Calculated properties

B5N3P2 (Cm) | HISS+SOC | density of states within about 0.4 eV of the Fermi level 0.074 states/eV per atom
ZrTaAg (P4/nmm) | DFT (PBEsol) | density of states within about 0.4 eV of the Fermi level 0.833 states/eV per atom
La2YInN (P4/mmm) | r2SCAN meta-GGA | density of states within about 0.4 eV of the Fermi level 0.466 states/eV per atom | shear modulus (Hill average) 49.90 GPa | Young's modulus (Hill average) 122.7 GPa | highest zone-centre vibration of the computed cell 326.1 cm⁻¹ | Poisson's ratio (Hill average) 0.230 | longitudinal speed of sound in a polycrystal 4.704 km/s
Co2Al2SiGe (Imma) | PBEsol+SOC | density of states within about 0.4 eV of the Fermi level 0.470 states/eV per atom | largest spin moment on one atom 0.436 μB | largest orbital moment on one atom, in size 0.020 μB
Mg8Sr3Er (P-4m2) | r2SCAN+SOC (remark: doubtful) | density of states within about 0.4 eV of the Fermi level 0.855 states/eV per atom
Au3SnSb2 (Fmmm) | r2SCAN meta-GGA | density of states within about 0.4 eV of the Fermi level 0.444 states/eV per atom
Ba2Ca8ZnCd (I4/mmm) | optB88-vdW | density of states within about 0.4 eV of the Fermi level 1.120 states/eV per atom | shear modulus (Hill average) 9.45 GPa | Young's modulus (Hill average) 24.10 GPa | highest zone-centre vibration of the computed cell 169.4 cm⁻¹ | Poisson's ratio (Hill average) 0.276 | longitudinal speed of sound in a polycrystal 3.348 km/s
Ru4Cu3NiP4 (P-43m) | r2SCAN+rVV10 (remark: doubtful) | density of states within about 0.4 eV of the Fermi level 0.394 states/eV per atom